Computed values

## gas-phase oxidative addition Ru(cymene) + HBr → RuH(cymene)Br, cymene: p-cymene
ωB97X-D3(BJ) results
Hirshfeld charge of the ruthenium atom in the product: 0.29 e

## the gas-phase oxidative addition Ru(dmbd)(CO)2 + H2S → RuH(dmbd)(SH)(CO)2, dmbd: 2,3-dimethylbutadiene
ωB97X-D3(BJ) results
remark: a species has a lower, rearranged form; the path may end in a higher isomer of the product
Hirshfeld charge of the ruthenium atom in the product: 0.30 e